SCAN run on Y2AlGaO6 (P2_1/c) (remark: doubtful: it includes the strain energy of another functional's geometry) finished: YGaO3–YAlO3 mixing energy (Pnma endmembers as reference) = 4.512 meV/atom